cubic Mn5Al8 (I-43m) by r²SCAN => density 4.41 g/cm3, decomposition energy ΔE_d (compound minus competing phases) 11 meV/atom, cohesive energy 3.73 eV/atom, DOS(E_F) 0.35 per eV per atom
trigonal Fe2Co3Ga (P-3m1) by r²SCAN => density 8.68 g/cm3, decomposition energy ΔE_d (compound minus competing phases) -5 meV/atom, cohesive energy 4.64 eV/atom, DOS(E_F) 0.19 per eV per atom